InRh2Zr2(100) surface (P4/mbm) (3.7 Å thin film) was studied in r2SCAN+D3(BJ)-ATM+SOC, where its E_vac − EF equals 3.64 eV.
Within r2SCAN+D3(BJ), InCuRhZr(110) surface (F-43m) (11.3 Å thin film) is found to have an E_vac − EF of 4.04 eV.
Within DFT-r2SCAN, CuCo3(11-20) surface (R-3m) (7.4 Å thin film) is found to have an E_vac − EF of 4.47 eV.
ZnCuRh2Sc4(10-10) surface (R-3m) (6.6 Å thin film) was studied in SG4, where its E_vac − EF equals 3.31 eV.
Within DFT-PBEsol, FeAs4(001) surface (C2/m) (13.9 Å thin film) is found to have an E_vac − EF of 4.80 eV.
A slab model of the (110) surface of Zn2Ni3La (film thickness ~12 Å, plane indexed on the ordered lattice, Cu replacing the outermost Ni atoms) was studied in DFT-PBEsol, where its E_vac − EF equals 3.62 eV.
Within DFT (LDA), InCu2Ag2(10-11) surface (R-3m) (5.0 Å thin film) is found to have an E_vac − EF of 4.31 eV.
Al3Fe2Mn(101) surface (P4/mmm) (5.4 Å thin film) was studied in PBEsol+SOC, where its E_vac − EF equals 4.27 eV.
Within DFT-r2SCAN, CrW(001) surface (P4/nmm) (12.0 Å thin film) is found to have an E_vac − EF of 4.30 eV.
The (100) surface of TbNi2Ge2 (I4/mmm) (4.0 Å film) was studied in DFT-HSE06, where its E_vac − EF equals 4.24 eV.
A (110) film of ZrTaRu (about 11 Å thick, with Rh for the outermost Ru) was studied in DFT-PBEsol, where its E_vac − EF equals 4.08 eV.
Within DFT-r2SCAN, Cr4V3(11-20) surface (R3m) (4.0 Å thin film) is found to have an E_vac − EF of 4.64 eV.
Within DFT-PBEsol, the (010) surface of Ir2Si (Pnma) (6.0 Å film) is found to have an E_vac − EF of 5.17 eV.
Au4Ti(100) surface (I4/m) (6.5 Å thin film) was studied in DFT (LDA), where its E_vac − EF equals 5.43 eV.
Sn2Ca2AsP(110) surface (P4mm) (11.8 Å thin film) was studied in DFT-r2SCAN, where its E_vac − EF equals 3.91 eV.
Within DFT-HSE06, a slab model of the (010) surface of AlTa3 (film thickness ~10 Å, plane indexed on the ordered lattice, Si replacing the outermost Al atoms) is found to have an E_vac − EF of 4.29 eV.